First-principles data

PBE predicts that hexagonal Co₅Cu₃ (No. 187) ((0001) in-plane biaxial strain of +2.4%, no out-of-plane cell relaxation) has a magnetic moment of 1.07 μ_B/atom.